Calculated properties

[PBEsol] K8TiPbO8 in P1: mixing enthalpy with respect to P-1 K4PbO4 and P-1 K4TiO4 = 4.328 meV atom⁻¹